Computed values

1. step CH3OH* → CH3* + OH* on the (10-15) surface of ruthenium precovered with 1.8 (Cp) per nm², 1.69 nm² surface supercell: harmonic transition-state theory on r2SCAN+rVV10//rev-vdW-DF2 (remark: the same calculation in rev-vdW-DF2 missed its lab check on clean surfaces' barriers) log10(k_f/s⁻¹) at 200 °C -2.7, log10(k_f/s⁻¹) at 300 °C -0.1, log10(k_f/s⁻¹) at 400 °C 1.8, common logarithm of the rate constant of the back reaction in s⁻¹ per site, at 300 °C and unit coverages -17.0, log10 of the probability of reaction per impinging gas molecule at 300 °C, provided the layer does not block it -8.3
2. reaction Ir(Me-amd)(CO)2* → Ir(Me-amd)(CO)* + CO* on Ir(111) precovered with 7.4 Si per nm², 1.61 nm² cell, Me-amd: N,N'-dimethylacetamidinate: harmonic transition-state theory on RPBE//rev-vdW-DF2 (remark: the surface itself rearranges; the barrier may be far too high, as the path may not begin at the reactant's lowest pose; may be too fast, as any rise to the separated fragments isn't counted) log10(k_f/s⁻¹) at 200 °C -3.2, log10(k_f/s⁻¹) at 300 °C -0.3, log10(k_f/s⁻¹) at 400 °C 1.8